Simulation summary

Crystal  Space group  Case  Theory  Remark  Energy of formation [eV]
Sc8As3Te4S  R-3m  neutral Te-on-As antisite, 32-atom cell, from the pure elements  hybrid DFT (HSE06)  doubtful: it includes the strain energy of another functional's geometry  0.98